According to DD-RSH-CAM, interstitial Ta (Ta<sub>i</sub>) in AlAs has a r<sub>min</sub>(Ta–Al), charge state q = +2 of 2.67 Å, a r<sub>min</sub>(Ta–Al), charge state q = +1 of 2.56 Å, a r<sub>min</sub>(Ta–Al), charge state q = 0 of 2.55 Å and a r<sub>min</sub>(Ta–Al), charge state q = -1 of 2.54 Å.
According to HSE, interstitial Ta (Ta<sub>i</sub>) in AlSb has a r<sub>min</sub>(Ta–Al), charge state q = +2 of 2.79 Å, a r<sub>min</sub>(Ta–Al), charge state q = +1 of 2.65 Å and a r<sub>min</sub>(Ta–Al), charge state q = 0 of 2.63 Å.